Li₃YAs₂ in P3̄m1, no. 164 was studied in GGA-PBE, where its enthalpy of formation equals -1.0 eV atom⁻¹.
Within r²SCAN, Y₂NiGe₂ in C2/m, no. 12 is found to have an enthalpy of formation of -0.9 eV atom⁻¹.
Within r²SCAN, K3MnO4 in I-42m is found to have an enthalpy of formation of -1.8 eV atom⁻¹.
Li₅Fe₄O₉ in P1, no. 1 was studied in r2SCAN+U, where its enthalpy of formation equals -1.8 eV atom⁻¹.
RbYW2O8 in P-3m1 was studied in HSE06, where its enthalpy of formation equals -2.6 eV atom⁻¹.
Within r²SCAN, CdSiN₂ in I4̄2d, no. 122 is found to have an enthalpy of formation of -0.7 eV atom⁻¹.
PdSe2Cl6 in C2/c was studied in r2SCAN+rVV10, where its enthalpy of formation equals -0.5 eV atom⁻¹.
Within r2SCAN+rVV10, CsInBr₄ in Ama2, no. 40 is found to have an enthalpy of formation of -1.4 eV atom⁻¹.
In experiments on Pt3Si (phase not stated), the formation enthalpy is -210.9 kJ/mol, or -0.5464 eV/atom. Pt3Si in I4/mcm was studied in r²SCAN, where its enthalpy of formation equals -0.5 eV atom⁻¹.
Y₅Rh₄C₈Cl₂ in Amm2, no. 38 was studied in GGA-PBE, where its enthalpy of formation equals -0.6 eV atom⁻¹.
Within r²SCAN, Ra₃Pr₄O₉ in R3, no. 146 is found to have an enthalpy of formation of -3.2 eV atom⁻¹.
Within HSE06, scheelite LiYF₄ is found to have an enthalpy of formation of -3.9 eV atom⁻¹.